Simulation summary

[PBE] alpha-germanium(II) telluride, at 2 GPa: calculated direct band gap = 0.563 eV